NiCu5Al6 (space group Cmmm), (010) surface, 12.3 Å film by HSE12s (remark: doubtful: it includes the strain energy of another functional's geometry) -> surface energy per unit area 0.73 J/m^2